Computed values

HSE gives a V_O–2F complex near the o-Hf0.5Zr0.5O2(100)/a-SiO2 interface (distance from interface 1 into the amorphous SiO2: 1.9 Å) (remark: one site in one model; not checked against measurements) a binding energy (positive if bound) relative to 2 separate atoms of interstitial F 5.9 Å into the amorphous SiO2 (Fermi level at mid-gap of orthorhombic Hf0.5Zr0.5O2) of 4.98 eV and a binding energy (positive if bound) relative to 2 separate atoms of interstitial F 5.9 Å into the amorphous SiO2 (Fermi level at the CBM of orthorhombic Hf0.5Zr0.5O2) of -0.59 eV.